{"formula": "solid Nb(acac)(OMe)2Cl2", "case": "P21/c molecular crystal with 4 formula units in the primitive unit cell", "xc": "rev-vdW-DF2", "average length of the Nb–Cl bonds [Å]": 2.420, "average length of the Nb–O bonds [Å]": 1.969, "shortest intermolecular Cl···H distance [Å]": 2.74, "shortest intermolecular O···H distance [Å]": 2.47, "shortest intermolecular C···H distance [Å]": 2.94, "shortest intermolecular Nb···C distance [Å]": 4.30}